DFT results

According to PET-MAD-S 1.6 (machine-learned potential), InGa$_4$AlAs$_2$N$_4$ in P1, No. 1 has a compression modulus of 131 GPa.
According to GGA-PBEsol, MgTi$_2$Ga$_2$ in P4/mbm, No. 127 has a compression modulus of 105 GPa.
According to GGA-PBEsol, Ba2Mg6In in C2/m has a compression modulus of 28 GPa.
At the HSE level, Ag$_2$AlGaSTe$_3$ in P1, No. 1 shows a compression modulus of 48 GPa.
At the PET-OMat-S+D3(BJ) (machine-learned potential) level, HgIn$_2$PbCl$_4$ in C2/m, No. 12 shows a compression modulus of 19 GPa.
At the GGA-PBEsol level, SnZn$_2$Sb$_2$ in I4cm, No. 108 shows a compression modulus of 50 GPa.
According to HSE, RaTe in Fm-3m has a compression modulus of 28 GPa.
According to GGA-PBEsol, Y2Co2In in C2/c has a compression modulus of 96 GPa.
According to PET-OMAD-S+D3(BJ) (machine-learned potential), Mg$_3$Se$_2$S in Pm, No. 6 has a compression modulus of 51 GPa.
According to PET-OMat-S (machine-learned potential), Ni4Co8Pd3Pt in P3m1 has a compression modulus of 190 GPa.
According to PET-OMAD-S (machine-learned potential), Sc2PtPdGa4 in Amm2 has a compression modulus of 117 GPa.
According to SevenNet-0 (machine-learned potential), K₂LiHgF₆ in #225 has a compression modulus of 37 GPa.